Calculated properties

crystal & space group & system & method & remark & result & experimental value \\
\hline
As$_{2}$Cs$_{2}$HgK$_{2}$ & R$\bar{3}$m, no. 166 & neutral Hg-on-As antisite defect, 28-atom cell, from the pure elements & vdW-DF-cx & doubtful: it includes the strain energy of another functional's geometry & formation enthalpy 2.6 eV & - \\
AlCu$_{2}$FeO$_{4}$(10$\bar{1}$0) surface & P$\bar{3}$m1, no. 164 & 12.2 Å film & HSE06 & - & max. atomic spin moment m$_{s}$ 4.152 μ_B & - \\
GeInLa$_{2}$(010) surface & Amm2, no. 38 & 9.2 Å film & r²SCAN+D3(BJ)-ATM & - & E$_{surf}$ 1.2 J m-2 & - \\
CoIr3Sb4P4 & P1 & - & SCAN & doubtful: it includes the strain energy of another functional's geometry & E$_{mix}$ (ref. IrSbP and CoSbP, both P21/c) 11.59 meV/atom & - \\
Bi$_{2}$SnZn & I$\bar{4}$2d, no. 122 & In incorporated on the Sn sublattice, 1 in 8 & PET-OMat-S (machine-learned potential) & - & substitution energy 0.0 eV & - \\
A15 PdV$_{3}$ & Pm$\bar{3}$n, no. 223 & - & PBEsol+DMFT & - & maximum long-time d-shell magnetic moment in the paramagnetic phase 0.424 μ_B; largest instantaneous d-shell magnetic moment 1.966 μ_B & - \\
SrCaCd2P3 & Cm & - & r²SCAN & - & average electron effective mass 0.27 mₑ & - \\
Hf2TiC2 & C2/m & - & LDA & - & computed E$_{gap}$ 0.0 eV & - \\
Cl$_{2}$CsCu$_{2}$I(100) surface & P2$_{1}$/m, no. 11 & 21.2 Å film & HSE06 & - & electron affinity 1.9 eV & - \\
O$_{3}$Rb$_{2}$Sn$_{2}$ & R$\bar{3}$m, no. 166 & neutral Sn monovacancy, 28-atom cell, from the pure elements & r²SCAN & - & formation enthalpy 4.6 eV & - \\
Mo$_{3}$S$_{4}$Se$_{4}$W & Imm2, no. 44 & Fe incorporated on the Mo sublattice (next to 3 S and 3 Se), 1 in 6 & r²SCAN+rVV10 & - & net spin magnetic moment per cell 2 μ_B; max. atomic spin moment m$_{s}$ 2.523 μ_B & - \\
Nb$_{3}$Ru & Fm$\bar{3}$m, no. 225 & Hf incorporated on the Nb sublattice (next to 8 Nb), 1 in 24 & mBEEF & doubtful: it includes the strain energy of another functional's geometry & substitution energy 0.5 eV & - \\
MnSiY & Pnma, no. 62 & - & PBEsol+DMFT & - & maximum long-time d-shell magnetic moment in the paramagnetic phase 3.246 μ_B; largest instantaneous d-shell magnetic moment 3.461 μ_B & - \\
Fe$_{2}$La$_{3}$N$_{3}$P$_{2}$ & I4/mmm, no. 139 & - & r²SCAN+rVV10 & - & volume 15 Å³/atom & - \\
Se(111) surface & Pm$\bar{3}$m, no. 221 & 16.1 Å film & r²SCAN+D3(BJ)-ATM & - & E$_{surf}$ 0.6 J m-2 & Se (P3121): mean surface energy = 0.291 J/m² (sessile drop) \\
Na$_{2}$S$_{2}$SbScSe$_{2}$ & P2/m, no. 10 & - & PBEsol & - & density 4.003 g cm⁻³; mean nearest-neighbour (NN) spacing 2.723 angstrom; unit cell dimension a 6.854 angstrom; cell length b 3.911 angstrom; c-axis length 7.113 angstrom; cell angle beta (conventional cell) 108.9 ° & - \\
InGa2AsSb2 & Pm & - & r²SCAN & - & unit cell dimension a 7.499 angstrom; cell length b 4.333 angstrom; c-axis length 10.62 angstrom & - \\
Sc4NS & C2/m & (010) surface, 8.4 Å film & r²SCAN & - & E$_{surf}$ 1.5 J m-2 & - \\
Cd$_{4}$Mg$_{3}$S$_{4}$Se$_{3}$ & P1, no. 1 & P incorporated on the S sublattice (next to 1 Cd and 3 Mg), 1 in 8 & r²SCAN & - & unit cell dimension a 4.223 angstrom; cell length b 9.153 angstrom; c-axis length 10.25 angstrom; average nearest-neighbor distance at the 4-coordinate dopant site 2.543 angstrom; volume change per atom 0.597 % & - \\
Co$_{3}$Ni$_{2}$Pt$_{3}$(100) surface & Immm, no. 71 & 3.6 Å film & r²SCAN & - & E$_{vac}$ − E$_{F}$ 4.9 eV & - \\
CuNiPtTa(100) surface & I$\bar{4}$m2, no. 119 & 5.7 Å film & GAM & - & electronic density of states near the Fermi level (within about 0.2 eV) 0.965 states/eV per atom & - \\
Cu$_{2}$TaZn$_{3}$ & P4/mmm, no. 123 & neutral Zn-on-Ta antisite defect, 24-atom cell, from the pure elements & PBEsol & - & formation enthalpy 0.5 eV & - \\
CaMgYZn & F-43m & Cu substituting for Zn, 1 in 8 & AM05 & doubtful: it includes the strain energy of another functional's geometry & substitution energy 0.6 eV & - \\
MgAgAs-type AuErSn & - & - & r²SCAN & - & total magnetic moment per atom 1.0 μB per atom & - \\